DFT results

derived from AMSET without the carriers' screening of phonons (r2SCAN's bands fitted to HSE06's, with spin-orbit coupling), and from the phonons' Boltzmann equation (r2SCAN) run on chalcopyrite ZnSiSb2, temperature: 300 finished: peak n-type ZT at 300 K with the calculated lattice thermal conductivity = 0.10